DFT results

1. Ag8Mg3PdSi4Se16 in P-4m2, no spin: HSEsol E<sub>form</sub> -0.5 eV atom⁻¹
2. PrNiO3 in Pnma: r2SCAN+U E<sub>form</sub> -2.4 eV atom⁻¹
3. NaSr<sub>3</sub>CrRu<sub>2</sub>ReO<sub>16</sub> in P-4m2: r²SCAN E<sub>form</sub> -2.0 eV atom⁻¹
4. Ta<sub>2</sub>FeCoSiSb in Pmn2<sub>1</sub>: r2SCAN+rVV10 E<sub>form</sub> -0.4 eV atom⁻¹